Calculated properties

Task: estimate the r²SCAN+rVV10 result for Sn3Ge3Se2Te4 (space group Cm).
Answer: formation energy per atom -0.2 eV/atom

Q: What does r²SCAN give for Ti2Ir4Ni2B (space group I4/mmm)?
A: The formation energy per atom is -0.7 eV/atom.

Q: What does HSE give for AlV3N (space group Cmcm)?
A: The formation energy per atom is -0.7 eV/atom.

Q: What does r²SCAN+rVV10 give for Zn4Lu (space group I4/mmm)?
A: The formation energy per atom is -0.2 eV/atom.

Q: What does MACE-MPA-0 (machine-learned potential) give for Sc6N (space group P-31m)?
A: The formation energy per atom is -0.5 eV/atom.

Task: estimate the PET-OMat-S (machine-learned potential) result for Co4Ni3 (space group I4/mmm).
Answer: formation energy per atom 0.0 eV/atom

Task: estimate the optB88-vdW result for FeB2 (iron diboride) (space group R-3m) (remark: doubtful: it includes the strain energy of another functional's geometry).
Answer: formation energy per atom -0.2 eV/atom

Task: estimate the r²SCAN result for In2CuNi5 (space group R-3m).
Answer: formation energy per atom 0.0 eV/atom

Task: estimate the GGA-PBEsol result for CsIF2 (space group R-3m).
Answer: formation energy per atom -2.0 eV/atom

Q: What does GGA-PBEsol give for C15 Fe2La?
A: The formation energy per atom is 0.1 eV/atom.

Q: What does optB88-vdW give for Pt9Co2Mn (space group P4/mmm) (remark: doubtful: it includes the strain energy of another functional's geometry)?
A: The formation energy per atom is -0.1 eV/atom.

Q: What does GGA-PBEsol give for Na9AsTe3 (space group Pm-3m)?
A: The formation energy per atom is -0.7 eV/atom.

Task: estimate the r²SCAN result for Sc2Sr4C (space group I4_1/amd).
Answer: formation energy per atom 0.5 eV/atom

Q: What does r²SCAN give for NiPbC2O6 (space group R-3m)?
A: The formation energy per atom is -1.4 eV/atom.

Task: estimate the PET-MAD-S 1.6 (machine-learned potential) result for Ga2Pt2ScAl (space group P-3m1).
Answer: formation energy per atom -0.9 eV/atom

Q: What does GGA-PBEsol give for PtMg2Sr (space group Cmcm)?
A: The formation energy per atom is -0.6 eV/atom.

Task: estimate the HSE result for Mo5Mn4V (space group P4/mmm).
Answer: formation energy per atom 0.8 eV/atom

Task: estimate the GGA-PBEsol result for Lu4Te3S4 (space group C2/m).
Answer: formation energy per atom -1.6 eV/atom

Q: What does r²SCAN give for Ru3NbTa (space group Cmmm)?
A: The formation energy per atom is -0.2 eV/atom.

Q: What does rev-vdW-DF2 give for Ga2Te5 (space group Cmc21)?
A: The formation energy per atom is -0.2 eV/atom.

Q: What does HSE give for Rb3SbSeTe3 (space group R3m)?
A: The formation energy per atom is -0.8 eV/atom.

Task: estimate the LAK result for ZnZr4In5 (space group P4/mmm) (remark: doubtful: it includes the strain energy of another functional's geometry).
Answer: formation energy per atom -0.2 eV/atom

Q: What does MACE-MPA-0 (machine-learned potential) give for NiCo2Nb3Si3 (space group P3m1)?
A: The formation energy per atom is -0.2 eV/atom.

Q: What does revTPSS give for AlBNSb (space group P3m1) (remark: doubtful: it includes the strain energy of another functional's geometry)?
A: The formation energy per atom is 0.0 eV/atom.